crystal; space group; case; theory; remark; result
AgHgBi2As2; Pm; -; DFT-PBEsol; -; lowest optical phonon at the zone centre (negative if imaginary) 40.38 cm⁻¹
Ba2TiSnO6; Fm-3m; -; HISS; -; computed band gap 5.59 eV
In4Al3P6Sb; #8; shear strain of +4.5% between the [001] and [010] directions; hybrid DFT (HSE06); without LO-TO splitting; top optical phonon 434 cm-1
TiVBr6; #162; constrained to the HfVBr6 lattice; HSE06+D3(BJ); -; "highest zone-centre vibration of the computed cell 329.0 cm⁻¹; largest spin moment on one atom 2.516 μB"
CaC2-type barium peroxide; -; -4.5% isotropic strain within the (110) plane; GLLB-SC; -; computed band gap 5.21 eV
SiSTe; #14; -; r²SCAN+rVV10; -; volume 29.1 Å³/atom
LaNi2PC; Cmcm; -; PET-MAD-S 1.6 (machine-learned potential); -; lowest optical phonon at the zone centre (negative if imaginary) 102.9 cm⁻¹
Ba2CuO2F2; #139; -; optB86b-vdW+U; -; density of states within about 0.2 eV of the Fermi level 0.105 states/eV per atom
NbMoS3Se; P3m1; -; r²SCAN+D3(BJ); -; lowest optical phonon at the zone centre (negative if imaginary) 26.57 cm⁻¹
Ga3GeSe2; #71; -; DFT (r2SCAN); -; energy of formation -0.21 eV/atom
Pb2SeTe; #166; -; HSEsol; -; volume 30.7 Å³/atom
ZrNi4Au; #216; -; PET-OMat-S (machine-learned potential); -; "shear modulus (Hill average) 87.71 GPa; Young's modulus (Hill average) 226.9 GPa; elastic constant C11 282.0 GPa; elastic constant C12 133.4 GPa; elastic constant C44 97.96 GPa; Poisson's ratio (Hill average) 0.293"
SrCoF6; R-3m; -; LDA+U; -; net moment 0.62 μB/atom
NbNi2Ga; Fm-3m; on the lattice of VNi2Ga; N12; -; "density of states within about 0.2 eV of the Fermi level 0.513 states/eV per atom; mean Fermi velocity 3.437 10⁵ m/s; largest spin moment on one atom 0.000 μB"
MgHgSi2As4; I-4; -; M05-2X; -; computed band gap 3.62 eV
AuPdCuSn; #119; -; DFT (LDA); -; volume 15.6 Å³/atom
NaZnAsO4 (sodium zinc arsenate); #82; -; r²SCAN+D4; -; static permittivity 7.1
Sc3As2S; Immm; at 20 GPa; hybrid DFT (HSE06); -; density of states within about 0.2 eV of the Fermi level 0.195 states/eV per atom
YHfPt4Ge2; #187; -; PET-OMat-S (machine-learned potential); -; bulk modulus 155 GPa
Ga2Al3P5; #119; -; DFT (r2SCAN); -; "density 3.047 g/cm³; mean distance to the nearest neighbour 2.368 Å; lattice constant a 3.870 Å; lattice constant c 27.31 Å; mean distance from the P site to its 4 nearest neighbours 2.368 Å"
MoSe2 (molybdenum diselenide); #166; -; r²SCAN+rVV10; -; volume 20.3 Å³/atom
Ag3TaSe4; #215; -; DD-PBE0; -; computed band gap 2.86 eV
Ba2AlTaO6 (barium aluminum tantalate); #225; -; vdW-DF-cx; -; mean electron mass 0.84 m_e
ScSnO2; R-3m; -; DFT (LDA); -; volume 14.4 Å³/atom